Calculated properties

When P_Si in monoclinic CaMgO₆Si₂ [C2/c] is calculated with r²SCAN with HSE06 band edges, the transition level above valence band (+1/-1) is 4.34 eV and the transition level below conduction band (+1/-1) is 2.16 eV.

When interstitial Sr in δ′-SrSiO3 [P21/c] is calculated with HSE06 hybrid DFT (remark: further charges may be stable), the transition level above valence band (+2/+1) is 4.93 eV, the transition level below conduction band (+2/+1) is 1.58 eV, the transition level above valence band (+1/0) is 4.94 eV and the transition level below conduction band (+1/0) is 1.56 eV.

We ran r²SCAN+U on monoclinic MnO₈Ta₂Zn₂(010) surface [C2/c] (4 O termination above 2 O, from the bulk band edges) and found that its electron affinity is 2.76 eV.

When Nb_Zr in monoclinic O₉Pb₃Ti₂Zr [Cm] is calculated with r²SCAN with HSE06 band edges, the zero phonon line (hole capture at charge 0) is 2.76 eV, the relaxation energy (hole capture at charge 0) is 0.37 eV, the mean phonon energy (hole capture at charge 0) is 71 meV, the lower bound on the Huang Rhys factor (hole capture at charge 0) is 5.2, the classical barrier to nonradiative capture (hole capture at charge 0) is 3.88 eV and the emission peak if radiative (hole capture at charge 0) is 2.39 eV.

When interstitial Se in As2Se3 [C2/m] (in the growth that favours it most) is calculated with r²SCAN+rVV10 with HSE06 band edges (remark: further charges may be stable), the formation energy with Fermi level in mid gap is 1.54 eV.

When V_Se in monoclinic Mg₆SSe₅ [C2/m] (4g site at (0, 0.33, 0)) is calculated with r²SCAN with HSE06 band edges (remark: further charges may be stable), the unpaired electrons (charge +2) is 0.00, the unpaired electrons (charge +1) is 1 and the unpaired electrons (charge 0) is 0.00.

We ran r²SCAN+rVV10 with HSE06 band edges on Te_I in rhombohedral GeI₂La₂ [R3̄m] (at the chemical potential limit most favorable to the defect) and found that its formation energy with Fermi level in mid gap is 1.36 eV.

We ran r2SCAN meta-GGA on ScOsGe [P-62m] and found that its energy of formation is -0.69 eV/atom.

We ran r²SCAN with HSE06 band edges on Mn on In's site in In3AlP4 [P-43m] and found that its unpaired electrons (charge +1) is 3, its unpaired electrons (charge 0) is 4 and its unpaired electrons (charge -1) is 5.

When Pt_Zr in monoclinic O₂Zr is calculated with r²SCAN with HSE06 band edges, the zero phonon line (electron capture at charge -1) is 2.72 eV, the relaxation energy (electron capture at charge -1) is 2.48 eV, the mean phonon energy (electron capture at charge -1) is 29 meV and the classical barrier to nonradiative capture (electron capture at charge -1) is 0.01 eV.

When Nb on Zr's site in HfZr3O8 [I-42m] (site 4d at 0 0.5 0.25) is calculated with DD-RSH-CAM, the emission width at 300 K (hole capture at charge 0) is 0.74 eV.

We ran r2SCAN meta-GGA on L10 PdZn(100) surface (a half layer of Pd termination above Zn) and found that its tensile surface stress averaged over directions is 1.5 N/m.